First-principles data

The point defect F_O in BaMo4O16P2 in I-42m (Wyckoff site 8i, x = 0.14, y = 0.14, z = 0.22) was studied in r²SCAN with HSE06 band edges (remark: further charges may be stable), where its PL FWHM (300 K, electron capture, initial charge +1) equals 0.61 eV. The (001) surface of Hg2CdZnS4 in I-42m (ending in half a plane of Hg over 2 S, from the bulk band edges) was studied in HSE06, where its ionisation energy equals 6.08 eV.